Simulation summary

Compound, Space group, System, Method, Remark, Result, expt.
AuCu3-type YSn3, -, -, LDA, -, mean atomic volume 24.3 Å³/atom, -
HfMoCN, "P3m1, #156", "(11-20) facet, 8.9 Å thick film", LDA, -, E_vac − EF 3.91 eV, -
fcc platinum, -, "(001) facet, 7.9 Å thick film", r2SCAN, -, γ_surf 2.06 J m-2, Pt (Fm-3m): mean surface energy = 2.28 J/m² (polycrystal)
In2GaSb3, Imm2, "(010) surface, 13.8 Å film", MACE-MPA-0 (machine-learned potential), -, γ_surf 0.40 J m-2, -
AlIn3O6, "R3, #146", -, PBE, -, a-axis length 5.392 Å; c-axis lattice parameter 14.26 Å, -
ZrNbMo4S12, "Cm, #8", -, PBE+D3(BJ), -, Nb–neighbour distance averaged over the 6 closest atoms 2.454 Å; Zr–neighbour distance averaged over the 6 closest atoms 2.530 Å, -
Ga3Al2P3As2, "Cm, #8", -, r2SCAN, -, a-axis length 12.99 Å; b-axis lattice constant 3.922 Å; c-axis lattice parameter 9.600 Å; lattice angle β of the conventional cell 119.5 degrees, -
graphite (carbon), "P63/mmc, #194", "freestanding sheet, 1 monolayer", rev-vdW-DF2, -, cleaving energy 0.36 J m-2, -
SnGe6Si, "P3m1, #156", "neutral germanium self-interstitial, 32-atom cell, chemical potentials of the pure elements", r2SCAN, -, formation energy E_f 3.21 eV, -
ScNbSi4, "Amm2, #38", "(010) facet, 7.3 Å thick film", SevenNet-l3i5 (machine-learned potential), -, γ_surf 1.74 J m-2, -
delta′-NbN, P63/mmc, -, PBE, -, density of states within about 0.2 eV of the Fermi energy 0.205 states/eV per atom; avg. Fermi velocity vF 4.487 10⁵ m/s, -
BaPb2Zr2TiO9, "P3m1, #156", -, r2SCAN, doubtful: it includes the strain energy of another functional's geometry, heat of formation -2.98 eV/atom, -
cubic strontium titanate, "Pm-3m, #221", "niobium-on-titanium substitution, sublattice concentration 1/8", WC, doubtful, total spin magnetic moment of the cell 0.003 Bohr magnetons; maximum atom-resolved spin moment 0.001 Bohr magnetons, -
magnesium chromite (MgCr2O4), "Fd-3m, #227", -, PBE, not the ground state, net magnetic moment μ 0.86 Bohr magnetons per atom, -
In3PAs2, "Imm2, #44", "(100) facet, 4.3 Å thick film", HSE06, -, electron affinity (EA) 3.32 eV, -
TaNbN, "P3m1, #156", "bismuth-on-niobium substitution, sublattice concentration 1/9", PBE+rVV10L, -, density of states within about 0.4 eV of the Fermi energy 0.483 states/eV per atom, -